compound	symmetry	method	volume [Å³ per atom]
AuCs2	#194	r2SCAN+rVV10	63.6
Zn4Ru3Ni9Ba7KGeAs15	#25	r²SCAN	21.2
SnAlPt	#216	GGA-PBEsol	19.4
Si8BC6N	#31	r²SCAN	10.5
SrCdFeGaO5	P212121	r2SCAN+U	12.8
WYN3	#15	HSE	15.2
Be6Mg2Te3Se5	#1	r2SCAN+rVV10	21.2
IrY2Ge	#11	r²SCAN	22.4
VAl3O6	#148	r2SCAN+U	8.9
Sn2Th3Sr4As8	#166	r2SCAN+rVV10	28.8
Sn2Cu3LiO6	#12	r²SCAN	12.4
SnFe6Rb6Si17O48	#1	r2SCAN+U	15.2